* PdCsBr3 (space group C2/c, no. 15): LDA effective mass of electrons 0.77 mₑ
* SnFr2I4(001) (space group I4/mmm, no. 139), film thickness 9.6 Å: r2SCAN EA 3.1 eV
* Ga3ZnIr2Fe4Ru2Ti4 (space group Fmm2, no. 42): PBEsol average nearest-neighbor distance around Zn (CN = 8) 2.570 angstrom
* NbTiCN(001) (space group C2/m, no. 12), film thickness 15.5 Å: vdW-DF3-opt1 D(E) averaged from about 0.2 eV below to about 0.2 eV above EF 0.389 states/eV per atom
* keatite (SiO2) (space group P43212, no. 96), palladium substitutional on silicon (site 1 of 2), 1 in every 12 substituted: M08-SO calculated HOMO-LUMO gap 5.458 eV, total magnetic moment per cell 2 Bohr magnetons, highest spin magnetic moment among all atomic sites 0.821 Bohr magnetons
* InZnAg (space group P3m1, no. 156), neutral indium-on-zinc antisite defect, 27-atom host supercell: PBEsol D(E) averaged from about 0.4 eV below to about 0.4 eV above EF 0.328 states/eV per atom
* L12 Pt3Tm(111), film thickness 4.7 Å: r2SCAN (remark: doubtful) D(E) averaged from about 0.2 eV below to about 0.2 eV above EF 2.311 states/eV per atom
* CuNa2CsO2 (space group I4/mmm, no. 139), neutral cesium monovacancy, 30-atom host supercell: r2SCAN calculated largest Eg near the Fermi energy 2.043 eV, calculated HOMO-LUMO gap 0.000 eV
* Lu2Si2O7 (space group C2/m, no. 12), gold substitutional on silicon, 1 in every 6 substituted: r2SCAN total magnetic moment per cell 1 Bohr magnetons, highest spin magnetic moment among all atomic sites 0.480 Bohr magnetons
* Mg2C (space group Fm-3m, no. 225), cobalt substitutional on magnesium, 1 in every 32 substituted: AM05 calculated HOMO-LUMO gap 0.098 eV
* CaBaAsF, (101) slab, slab thickness of about 8 Å, indexed in the ordered cell, Ca atoms nearest the surface replaced with Pb: HSE06 calculated min. direct gap 1.450 eV
* Mn3Fe9Co2Ni (space group Cm): HSEsol total magnetic moment per atom 2.7 μB/atom